Computed values

crystal	space group	theory	result
monoclinic RbKPbS2	C2/m	r2SCAN+rVV10	electrons per atom (filled shells, Pb 6p) 1.9; electrons per atom (filled shells, S 3p) 5.0; band centre from the valence band top (filled shells, S 3p) -1.34 eV
Ti6ZnSn	Pm-3	r²SCAN	electrons per atom (filled shells, Ti 3d) 3.0; band centre from the Fermi level (filled shells, Ti 3d) -1.28 eV; electrons per atom (filled shells, Zn 3d) 9.9; band centre from the Fermi level (filled shells, Zn 3d) -7.07 eV; electrons per atom (filled shells, Sn 5s) 1.3; band centre from the Fermi level (filled shells, Sn 5s) -8.51 eV
rhombohedral NaCu4As2	R-3m	r²SCAN	electrons per atom (filled shells, Cu 3d) 9.8; band centre from the Fermi level (filled shells, Cu 3d) -3.05 eV; electrons per atom (filled shells, As 4s) 1.7; band centre from the Fermi level (filled shells, As 4s) -11.26 eV; electrons per atom (filled shells, As 4p) 4.2; band centre from the Fermi level (filled shells, As 4p) -3.42 eV
monoclinic CoNiGa3	P2/m	r²SCAN	electrons per atom (filled shells, Ga 4p) 2.2; band centre from the Fermi level (filled shells, Ga 4p) -4.48 eV
Mo2AlC MAX phase	-	r²SCAN	electrons per atom (filled shells, Mo 4d) 5.2; band centre from the Fermi level (filled shells, Mo 4d) -3.53 eV; electrons per atom (filled shells, Al 3p) 2.1; band centre from the Fermi level (filled shells, Al 3p) -3.79 eV; electrons per atom (filled shells, C 2p) 3.1; band centre from the Fermi level (filled shells, C 2p) -5.78 eV
Fe2Co3Ge	P-3m1	r²SCAN	electrons per atom (filled shells, Fe 3d) 6.6; band centre from the Fermi level (filled shells, Fe 3d) -3.76 eV; electrons per atom (filled shells, Co 3d) 7.9; band centre from the Fermi level (filled shells, Co 3d) -2.86 eV; electrons per atom (filled shells, Ge 4s) 1.5; band centre from the Fermi level (filled shells, Ge 4s) -10.32 eV
monoclinic SrBi(BF4)F6	P2_1/c	r²SCAN	electrons per atom (filled shells, F 2p) 5.6; band centre from the valence band top (filled shells, F 2p) -1.57 eV
triclinic Bi2HgF12	P-1	r2SCAN+rVV10	electrons per atom (filled shells, Bi 6s) 0.9; band centre from the valence band top (filled shells, Bi 6s) -8.12 eV; electrons per atom (filled shells, Bi 6p) 0.8; band centre from the valence band top (filled shells, Bi 6p) -3.45 eV; electrons per atom (filled shells, Hg 5d) 9.9; band centre from the valence band top (filled shells, Hg 5d) -3.11 eV
Ti2CrPt2CuAl2	P-4m2	r²SCAN	electrons per atom (filled shells, Cu 3d) 9.7; band centre from the Fermi level (filled shells, Cu 3d) -3.61 eV; electrons per atom (filled shells, Al 3p) 2.6; band centre from the Fermi level (filled shells, Al 3p) -3.85 eV
orthorhombic Ca4BiAsN	Cmcm	r2SCAN+rVV10	electrons per atom (filled shells, As 4p) 4.8; band centre from the Fermi level (filled shells, As 4p) -0.95 eV; electrons per atom (filled shells, N 2p) 4.8; band centre from the Fermi level (filled shells, N 2p) -1.22 eV
hexagonal Zr6FeAg2	P-62m	r²SCAN	electrons per atom (filled shells, Zr 4d) 3.1; band centre from the Fermi level (filled shells, Zr 4d) -1.50 eV; electrons per atom (filled shells, Fe 3d) 6.9; band centre from the Fermi level (filled shells, Fe 3d) -2.02 eV; electrons per atom (filled shells, Ag 4d) 9.7; band centre from the Fermi level (filled shells, Ag 4d) -5.29 eV
monoclinic Sr2InIO6	C2/m	r²SCAN	electrons per atom (filled shells, O 2p) 5.0; band centre from the valence band top (filled shells, O 2p) -3.49 eV